| formula | functional | remark | valence offset (film less substrate) [eV] | conduction offset (film less substrate) [eV] |
|---|---|---|---|---|
| SrMnO₃ (110) [Pm-3m]/TiO₂ (100) [P4₂/mnm] interface | r2SCAN+rVV10 with HSE06 band edges | - | 0.191 | -1.23 |
| SrS (100) [Fm-3m]/BaZrO₃ (100) [Pm-3m] interface | r2SCAN+rVV10 with HSE06 band edges | - | 1.85 | 0.588 |
| Co₃O₄ (100) [Fd-3m]/SrBi₂Ta₂O₉ (100) [Cmc2₁] interface | r2SCAN+rVV10 with HSE06 band edges | - | 1.07 | 0.531 |
| Pnma BaSi2O5(100) on Pnma InSbS3(001) | r2SCAN+rVV10 with HSE06 band edges | - | -0.126 | 4.40 |
| ZrSiO₄ (110) [I4₁/amd]/BaSnO₃ (100) [Pm-3m] interface | r2SCAN+rVV10 with HSE06 band edges | - | -0.948 | 2.96 |
| F-43m BN(110) on Fm-3m BaF2(110) | r2SCAN+rVV10 with HSE06 band edges | - | 3.47 | 0.422 |
| Sm₂O₂S (01-11) [P-3m1]/Bi₂SiO₅ (100) [Cmc2₁] interface | r2SCAN+rVV10 with HSE06 band edges | 4f levels left out | 0.957 | 1.15 |
| CaZrO₃ (010) [Pnma]/CaF₂ (110) [Fm-3m] interface | r2SCAN+rVV10 with HSE06 band edges | - | 2.92 | -0.941 |
| AlInP₂ (100) [P-4m2] [zincblende (110)]/Cs₂HgO₂ (001) [I4/mmm] interface, lattice match 3 | r2SCAN+rVV10 with HSE06 band edges | - | -1.17 | -2.39 |
| Ba₃As₂O₈ (01-15) [R-3m]/BaO (100) [Fm-3m] interface, lattice match 2 | r2SCAN+rVV10 with HSE06 band edges | - | -2.76 | 0.288 |
| GaN (110) [F-43m]/Rb₂CaH₄ (001) [I4/mmm] interface, lattice match 2 | r2SCAN+rVV10 with HSE06 band edges | - | 1.61 | 0.191 |
| Fd-3m Si(110) on R-3m TlErS2(0001) | r2SCAN+rVV10 with HSE06 band edges | 4f levels left out | -0.423 | -1.12 |